Computed values

1. monoclinic RbGeBr2I (P21/m), neutral missing rubidium atom (VRb), 30-atom supercell, referenced to the pure elements: DFT-r2SCAN defect formation energy 4.63 eV
2. monoclinic CdZn2O3 (P21), neutral interstitial oxygen (O_{i}), 24-atom supercell, referenced to the pure elements: DFT (LDA) defect formation energy 1.00 eV
3. Fe2Co3Ge (P-3m1), neutral Co vacancy (next to 5 Fe and 3 Ge), 36-atom cell, from the pure elements: DFT-PBEsol (remark: doubtful) defect formation energy 0.69 eV
4. tetragonal Sr5Cu2O8 (I4/mmm), neutral missing strontium atom (VSr) (site 2 of 2), 45-atom supercell, referenced to the pure elements: PET-OMat-S (machine-learned potential) defect formation energy 6.51 eV
5. triclinic ordered In0.5Ga0.5As0.375Sb0.625 (P1), neutral antimony antisite on the gallium site (SbGa) (site 4 of 4), 32-atom supercell, referenced to the pure elements: r2SCAN+rVV10 (remark: doubtful) defect formation energy 1.75 eV
6. tetragonal La2Sc2In2O (I4/mmm), neutral missing oxygen atom (VO), 35-atom supercell, referenced to the pure elements: MACE-MPA-0 (machine-learned potential) defect formation energy 6.49 eV
7. tetragonal La2Ni4P3 (I-4m2), neutral missing lanthanum atom (VLa), 36-atom supercell, referenced to the pure elements: DFT-r2SCAN defect formation energy 4.67 eV
8. CuAsO4 (C2/c), neutral Cu-on-As antisite, 36-atom cell, from the pure elements: SCAN+rVV10 (remark: doubtful: it includes the strain energy of another functional's geometry) defect formation energy 6.21 eV
9. rhombohedral BaSrPdAl (R3m), neutral barium antisite on the strontium site (BaSr), 28-atom supercell, referenced to the pure elements: r2SCAN+SOC (remark: doubtful: it includes the strain energy of another functional's geometry) defect formation energy 0.06 eV
10. hexagonal LaNi3Cu2 (P6/mmm), neutral missing lanthanum atom (VLa), 36-atom supercell, referenced to the pure elements: DFT-r2SCAN defect formation energy 3.85 eV
11. rhombohedral CdAl4P4Se (R3m), neutral missing phosphorus atom (VP) (site 2 of 4), 40-atom supercell, referenced to the pure elements: SevenNet-l3i5+D3(BJ) (machine-learned potential) defect formation energy 4.19 eV
12. Mg2Rh4SnGe (P4/mmm), neutral C interstitial, 32-atom cell, from the pure elements: r2SCAN+SOC defect formation energy 3.25 eV
13. monoclinic Hf5Ta2C7 (C2/m), neutral missing carbon atom (VC) (site 4 of 4), 42-atom supercell, referenced to the pure elements: PET-OMAD-S (machine-learned potential) defect formation energy 1.47 eV
14. orthorhombic ordered Si0.5Ge0.3Sn0.2 (Imm2), neutral missing germanium atom (VGe) (site 3 of 3), 30-atom supercell, referenced to the pure elements: PET-MAD-S 1.6 (machine-learned potential) defect formation energy 3.52 eV
15. rhombohedral Y3HfNi8 (R3m), neutral missing yttrium atom (VY) (next to 3 Hf, 12 Ni and 1 Y), 36-atom supercell, referenced to the pure elements: DFT-PBEsol defect formation energy 0.74 eV
16. hexagonal HfRh6Ge3P (P-6m2), neutral missing rhodium atom (VRh) (11-fold site), 33-atom supercell, referenced to the pure elements: r2SCAN+D3(BJ)+SOC (remark: doubtful: it includes the strain energy of another functional's geometry) defect formation energy 1.63 eV